First-principles data

the reaction SiH2I2* → SiHI2* + H* on Ru/Si-terminated CsCl-type RuSi(110) precovered with 7.2 Cl per nm², 0.97 nm² cell by harmonic transition-state theory on RPBE//rev-vdW-DF2 (remark: the layer rearranges into a higher form than its reference, and a lower one may exist; the surface itself rearranges) => common logarithm of the rate constant of the back reaction in s⁻¹ per site, at 300 °C and unit coverages 6.0
NH3* + F* → NH2* + HF* on Ir(211) (12.8 F/nm² precoverage), lateral cell area: 1.09 nm² by harmonic transition-state theory on optB88-vdW//rev-vdW-DF2 (remark: the same calculation in rev-vdW-DF2 missed its lab check on clean surfaces' barriers; the layer rearranges into a higher form than its reference, and a lower one may exist; an adsorbed state may be short-lived) => common logarithm of the rate constant of the back reaction in s⁻¹ per site, at 300 °C and unit coverages 7.9